## ordered CuInTe₁.₅S₀.₅ (No. 5)
PET-OMat-S (machine-learned potential) results
bulk modulus: 47 GPa

## orthorhombic indium monosulfide, rhenium substituting for indium (Re_In), site fraction 1/16
DFT (r2SCAN) results
remark: doubtful: it includes the strain energy of another functional's geometry
substitution energy: 3.2 eV